With r²SCAN+rVV10, we obtain for a rearranged form of bare C54-TiSi2(001), after adsorbing 15.3 O per nm² (1.57 nm² cell) (remark: a rebuilt layer, which a real surface needn't reach; from a provisional projection) an initial-state average ICOHP of the back bonds to Ti left unbroken, for surface Si that gains 4 added O neighbors of -1.97 eV and a mean ICOHP per intact Si–Ti back bond in the modified surface, surface Si carrying 4 added O of -0.31 eV.